Computed values

compound; space group; case; functional; remark; DOS within ~0.2 eV of E_F [states/eV per atom]
Ge2Si2C; Imm2; (100) surface, 7.1 Å film; AM05; doubtful: the cells may differ in a second way, such as a distortion that only some of them made, so their differences needn't come from the stated change; 0.239